DFT results

1. isolated slab with 8 metal-atom layers built from bulk ferroelectric Pca21 Hf0.5Zr0.5O2 in the (110) orientation, polar axis c, Hf and Zr in alternate planes, with 2 × (O replaced by 2 F) on each face per 37 Å² cell: one-shot HSE06 on r2SCAN+rVV10 orbitals and geometries (remark: not checked against measurements; the k-mesh can miss a band edge) E_vac − E_CBM(bulk) averaged over both faces 4.57 eV
2. freestanding (111)-oriented nonpolar Pbcn HfO2 thin film with a thickness of 5 cation layers, indexed on a 4.9 × 5.7 × 5.2 Å cell, with 2 × (O replaced by NH) on each face per 48 Å² cell: one-shot HSE06 on r2SCAN+rVV10 orbitals and geometries (remark: not checked against measurements; it may have no barrier to the lower form; sensitive to the arrangement of H; only metastable; the k-mesh can miss a band edge) bulk-based electron affinity of the surface with the higher vacuum level 1.24 eV, bulk-referenced electron affinity (lower-vacuum-level side) 0.90 eV
3. 8-cation-layer unsupported (100) slab of anatase TiO2 (space group I41/amd), 2×1 cell, with 2 NH3 taken up on each face per 72 Å² cell: one-shot HSE06 on r2SCAN+rVV10 orbitals and geometries (remark: not checked against measurements; sensitive to the arrangement of H; one-shot gaps come out too wide in this compound; the k-mesh can miss a band edge) EA (average of both surfaces) 2.55 eV, computed band-gap energy (counting any surface states) 4.36 eV
4. isolated slab with 8 metal-atom layers built from bulk ferroelectric Pca21 ZrO2 in the (110) orientation, polar axis c, at +1.5% biaxial strain, bare: HSE06 on r2SCAN+rVV10 geometries (remark: not checked against measurements; the k-mesh can miss a band edge) E_vac − E_CBM(bulk) averaged over both faces 1.33 eV
5. free-standing wz-AlN(10-10) (bulk space group P6_3mc, thickness of 3 cation layers), bare: r2SCAN+rVV10 (remark: not checked against measurements; it may have no barrier to the lower form; only metastable; the k-mesh can miss a band edge) E_vac − E_CBM(bulk) averaged over both faces 1.40 eV
6. freestanding (101)-oriented rutile GeO2 (P42/mnm) film 6 cation layers thick, at +2% biaxial strain, bare: one-shot HSE06 on r2SCAN+rVV10 orbitals and geometries (remark: not checked against measurements; the k-mesh can miss a band edge) E_vac − E_CBM(bulk) averaged over both faces 6.11 eV